- KSr2AsI2 (space group P-6m2): PBE+D3(BJ) volume 37 Å³/atom